Formula, Case, Theory, Remark, Ground-state QTAIM charge of Ir [e], "Bader charge on core-ionised Ir, counting the hole's positive charge [e]", Difference between the highest and lowest initial-state Ir 4f7/2 shifts of like atoms [eV]
"Ir(111), with a quarter layer of O in fcc hollows (2×2)", "surface Ir atom (bonded to 9 Ir, and to Cl of the adsorbate; 1.2 Å below the adsorbate-free surface's top heavy atom; one of 2 alike) beside intact adsorbed BCl3, coverage 0.98 per nm²", r²SCAN on r²SCAN+rVV10 geometries, "partly dissociated, with a bond stretched by over 18%; a bond of the surface opens", 0.10, -0.07, 0.25